Calculated properties

formula & symmetry & system & method & ΔE$_{ads}$(H$_2$O) at the r²SCAN level [eV] & ΔE$_{ads}$(NH$_3$) at the r²SCAN level [eV] & ΔE$_{ad}$(H$_2$O) − ΔE$_{ad}$(NH$_3$) from DFT with r²SCAN [eV] \\
\hline
orthorhombic Ba$_3$Cu$_4$Sb$_4$ & Immm, No. 71 & (110) facet, slab: large & r2SCAN meta-GGA & -0.79 & -0.74 & -0.052 \\
orthorhombic TiW$_3$ & Immm, No. 71 & - & r2SCAN meta-GGA & -0.70 & -1.04 & 0.341 \\
YRhSi & Pnma & (101) surface & r2SCAN meta-GGA & -1.00 & -1.01 & 0.010 \\
hexagonal UCoSn & P-62m, No. 189 & (11-21) facet & r2SCAN meta-GGA & -0.78 & -0.99 & 0.212 \\
orthorhombic Y$_3$Cu$_5$ & Cmcm, No. 63 & (010) facet & r2SCAN meta-GGA & -0.95 & -1.02 & 0.073 \\
B2 NiAl & Pm-3m & (110) surface & r2SCAN meta-GGA & -0.48 & -0.75 & 0.264 \\
rhombohedral Gd$_2$Ni$_7$ & R-3m, No. 166 & (0001) facet & r2SCAN meta-GGA & -0.86 & -0.92 & 0.063 \\
CsCl-type NiGa & - & (110) facet & r2SCAN meta-GGA & -0.22 & -0.47 & 0.25 \\